r2SCAN+rVV10 run on individual cobalt atom adsorbed on the (110) surface of copper under an equibiaxial compressive strain of 1.5% finished: distance to the closest Cu atom at the transition state for the easiest surface hop = 2.34 Å, elevation above the unadsorbed surface's outermost atom at the activated state of the easiest hop = 0.89 Å, Bader charge in the transition state (TS) of the easiest hop = 0.16 e, unsigned Hirshfeld spin moment of the adatom in the transition state for the easiest hop = 2.08 μ_B